First-principles data

When the (110) intermetallic Ta2Nb5 surface [I4/mmm] (6.9 Å thick film) is calculated with hybrid DFT (HSE06), the density of states within about 0.2 eV of the Fermi energy is 0.890 states/eV per atom.

We ran DFT (r2SCAN) on Ga3Al2N2P3 [I-4m2] and found that its direction-averaged hole mass mh (harmonic mean) is 0.279 m_0.

When In2Al2BAs3P2 [Cm] is calculated with PET-OMat-S+D3(BJ) (machine-learned potential), the ΔEf is -0.16 eV atom⁻¹.

We ran DFT (r2SCAN) on a neutral Te-on-S antisite (site 2 of 2) in Zn4S3Te [Amm2] (32-atom cell, from the pure elements) and found that its formation enthalpy is 0.94 eV.